{"formula": "platinum dialuminide", "sg": "Fm-3m", "case": "Pd dissolved, chemical potentials bounded by the elemental phases or spontaneous vacancy formation, competing compounds not considered", "xc": "PBEsol on r2SCAN geometries", "remark": "the same calculation in r2SCAN missed its lab check", "Q (V_Al mechanism, equilibrium, Pt-rich, from the most stable site) [eV]": 2.13, "equilibrium Ea for Al-vacancy-assisted diffusion from the ground-state site, Al-rich [eV]": 6.25}